Calculated properties

formula & method & work of separation [J/m²] & shortest distance across [Å] & interface dipole [eV] \\
\hline
rock-salt NdN(100) grown on hexagonal CaP(10$\bar{1}$0) & r²SCAN+rVV10 & 1.08 & 2.56 & -0.24 \\